First-principles data

compound, system, method, ground-state multiplicity
gaseous ReCp(CO)2(thf), thf: tetrahydrofuran, ωB97M-V//PBE0-D3(BJ), 1